PBE0-D4//rev-vdW-DF2 run on solid Os(C5Me5)(C6H9O) (C6H9O has SMILES C=C(C)C=C(C)[O-]), hypothetical molecular crystal, packing as in the Ru analogue, space group P212121, 4 formula units per primitive cell (remark: the same calculation in rev-vdW-DF2 missed its lab check on differences between like compounds) finished: sublimation energy at 0 K without ZPE = 100.0 kJ mol⁻¹, sublimation enthalpy at 298 K from the static energy with a −2RT correction = 95.0 kJ mol⁻¹, D4 dispersion correction to the static sublimation energy = 105.7 kJ mol⁻¹
rev-vdW-DF2 run on solid Fe(C11H16BO2)(C5H5) (C11H16BO2 has SMILES CC1(C)OB([c-]2cccc2)OC1(C)C), molecular solid, space group: P21/c, formula units per primitive cell: 4 (remark: this method missed its lab check on differences between like compounds; this functional's sublimation energies depend on the pseudopotentials) finished: sublimation energy at 0 K without ZPE = 122.4 kJ mol⁻¹, sublimation enthalpy at 298 K from the static energy with a −2RT correction = 117.4 kJ mol⁻¹, ΔE (crystal → unrelaxed gas-phase molecules) = 126.6 kJ mol⁻¹, energy change upon gas-phase geometry optimization of a molecule extracted from the crystal = -4.3 kJ mol⁻¹
PBE0-D4//rev-vdW-DF2 run on sublimation 1/2 Zn2(C7H21N2SSi2)2(Me)2(s) → ZnC8H24N2SSi2(g) (C7H21N2SSi2 has SMILES C[S+]([N-][Si](C)(C)C)[N-][Si](C)(C)C), molecular solid, space group: P21/c, formula units per primitive cell: 4 (remark: the same calculation in rev-vdW-DF2 missed its lab check on differences between like compounds) finished: sublimation energy at 0 K without ZPE = 116.2 kJ mol⁻¹, sublimation enthalpy at 298 K from the static energy with a −2RT correction = 111.3 kJ mol⁻¹
PBE0-D4//rev-vdW-DF2 run on the sublimation 1/2 Ti2(C5Me5)2F6(s) → TiC10F3H15(g), molecular crystal, space group P21/c, 6 formula units per primitive cell (remark: the same calculation in rev-vdW-DF2 missed its lab check on differences between like compounds) finished: sublimation energy at 0 K without ZPE = 88.4 kJ mol⁻¹, sublimation enthalpy at 298 K from the static energy with a −2RT correction = 83.4 kJ mol⁻¹
r²SCAN+rVV10//rev-vdW-DF2 run on solid-state Be₄(NO₃)₆O, crystal of discrete molecules, P3, 3 f.u. per primitive cell (remark: the same calculation in rev-vdW-DF2 missed its lab check on differences between like compounds) finished: sublimation energy at 0 K without ZPE = 141.0 kJ mol⁻¹, sublimation enthalpy ΔH_sub at 298 K = 136.2 kJ mol⁻¹
r²SCAN-D4//rev-vdW-DF2 run on solid Ti(C15H39N4Si3)(NHtBu) (C15H39N4Si3 has SMILES C[Si](C)(C)[N-]CCN(CC[N-][Si](C)(C)C)CC[N-][Si](C)(C)C), molecular crystal, space group Cc, 2 formula units per primitive cell, hypothetical packing copied from the Zr analogue, an ordered model of a disordered crystal (remark: the same calculation in rev-vdW-DF2 missed its lab check on differences between like compounds) finished: sublimation energy at 0 K without ZPE = 118.7 kJ mol⁻¹, sublimation enthalpy ΔH_sub at 298 K = 116.1 kJ mol⁻¹, D4 dispersion correction to the static sublimation energy = 91.6 kJ mol⁻¹
PBE0-D4//rev-vdW-DF2 run on sublimation 1/4 Ag4(C10H17N2)4(s) → AgC10H17N2(g) (C10H17N2 has SMILES CC1(C)CC2CC(C)(C)[N-]C2=N1), molecular crystal, space group Fddd, 2 formula units per primitive cell, an ordered model of a disordered crystal (remark: the same calculation in rev-vdW-DF2 missed its lab check on differences between like compounds) finished: sublimation energy at 0 K without ZPE = 299.9 kJ mol⁻¹, sublimation enthalpy ΔH_sub at 298 K = 292.4 kJ mol⁻¹
r²SCAN-D4//rev-vdW-DF2 run on solid Ti(C11H21Si2)2(NH2) (C11H21Si2 has SMILES C[Si](C)(C)c1cc[c-]([Si](C)(C)C)c1), molecular solid, space group: P21/c, formula units per primitive cell: 4 (remark: the same calculation in rev-vdW-DF2 missed its lab check on differences between like compounds) finished: sublimation energy at 0 K without ZPE = 131.2 kJ mol⁻¹, sublimation enthalpy at 298 K from the static energy with a −2RT correction = 126.3 kJ mol⁻¹, D4 dispersion correction to the static sublimation energy = 98.4 kJ mol⁻¹
rev-vdW-DF2 run on solid Zr(C11H19O4)2(NMe2)2 (C11H19O4 has SMILES CC(C)(C)OC(=O)C=C([O-])OC(C)(C)C), molecular solid, P1̄, 4 f.u. per primitive cell, assumed isostructural with the titanium analogue (remark: this method missed its lab check on differences between like compounds; this functional's sublimation energies depend on the pseudopotentials) finished: sublimation energy at 0 K without ZPE = 142.8 kJ mol⁻¹, sublimation enthalpy at 298 K from the static energy with a −2RT correction = 137.8 kJ mol⁻¹, ΔE (crystal → unrelaxed gas-phase molecules) = 149.7 kJ mol⁻¹, energy change upon gas-phase geometry optimization of a molecule extracted from the crystal = -7.0 kJ mol⁻¹
r²SCAN+rVV10//rev-vdW-DF2 run on solid Hg(C9H18NS2)2 (C9H18NS2 has SMILES CC(C)CN(CC(C)C)C(=S)[S-]), molecular solid, space group: C2/c, formula units per primitive cell: 4 (remark: the same calculation in rev-vdW-DF2 missed its lab check on differences between like compounds) finished: sublimation energy at 0 K without ZPE = 183.1 kJ mol⁻¹, sublimation enthalpy at 298 K from the static energy with a −2RT correction = 178.1 kJ mol⁻¹
rev-vdW-DF2 run on solid Rh(C9H15O2)3 (C9H15O2 has SMILES CCCCC(C(C)=O)=C(C)[O-]), molecular crystal, space group P-1, 2 formula units per primitive cell, hypothetical packing copied from the Co analogue (remark: this method missed its lab check on differences between like compounds; this functional's sublimation energies depend on the pseudopotentials) finished: sublimation energy at 0 K without ZPE = 205.6 kJ mol⁻¹, sublimation enthalpy at 298 K from the static energy with a −2RT correction = 200.6 kJ mol⁻¹, ΔE (crystal → unrelaxed gas-phase molecules) = 221.0 kJ mol⁻¹, energy change upon gas-phase geometry optimization of a molecule extracted from the crystal = -15.4 kJ mol⁻¹
r²SCAN+rVV10//rev-vdW-DF2 run on solid Gd(C5HMe4)3 (C5HMe4 has SMILES Cc1c(C)c(C)[cH-]c1C), molecular solid, R3̄, 2 f.u. per primitive cell, assumed isostructural with the yttrium analogue (remark: the same calculation in rev-vdW-DF2 missed its lab check on differences between like compounds) finished: sublimation energy at 0 K without ZPE = 159.8 kJ mol⁻¹, sublimation enthalpy ΔH_sub at 298 K = 155.6 kJ mol⁻¹
rev-vdW-DF2 run on sublimation Ga2(C5H9O2)2(C4H9)4(s) → Ga2(C5H9O2)2(C4H9)4(g) (C5H9O2 has SMILES [O-]CC1CCCO1, C4H9 has SMILES [CH2-]C(C)C), molecular crystal, P1̄, Z = 1 per primitive cell, hypothetical packing taken from the Al analogue (remark: this method missed its lab check on differences between like compounds; this functional's sublimation energies depend on the pseudopotentials) finished: sublimation energy at 0 K without ZPE = 169.8 kJ mol⁻¹, sublimation enthalpy ΔH_sub at 298 K = 167.2 kJ mol⁻¹, ΔE (crystal → unrelaxed gas-phase molecules) = 175.4 kJ mol⁻¹, energy change upon gas-phase geometry optimization of a molecule extracted from the crystal = -5.5 kJ mol⁻¹
r²SCAN+rVV10//rev-vdW-DF2 run on solid-to-gas transition 2 BeCl₂ → Be₂Cl₄, framework structure, space group I41/acd, Z = 16 per primitive cell (remark: the same calculation in rev-vdW-DF2 missed its lab check on differences between like compounds) finished: sublimation energy at 0 K without ZPE = 171.1 kJ mol⁻¹, sublimation enthalpy ΔH_sub at 298 K = 167.2 kJ mol⁻¹
r²SCAN-D4//rev-vdW-DF2 run on solid Fe(C14H15)(C5Me5) (C14H15 has SMILES Cc1c2c(c(C)[c-]3cccc13)CCC2), molecular solid, space group: P1̄, formula units per primitive cell: 2 (remark: the same calculation in rev-vdW-DF2 missed its lab check on differences between like compounds) finished: sublimation energy at 0 K without ZPE = 121.0 kJ mol⁻¹, sublimation enthalpy ΔH_sub at 298 K = 116.4 kJ mol⁻¹, D4 dispersion correction to the static sublimation energy = 85.2 kJ mol⁻¹
rev-vdW-DF2 run on solid Y(thd)3(bipy), molecular solid, P1̄, 2 f.u. per primitive cell, assumed isostructural with the dysprosium analogue (remark: this method missed its lab check on differences between like compounds; this functional's sublimation energies depend on the pseudopotentials) finished: sublimation energy at 0 K without ZPE = 206.5 kJ mol⁻¹, sublimation enthalpy ΔH_sub at 298 K = 202.3 kJ mol⁻¹, ΔE (crystal → unrelaxed gas-phase molecules) = 224.8 kJ mol⁻¹, energy change upon gas-phase geometry optimization of a molecule extracted from the crystal = -18.2 kJ mol⁻¹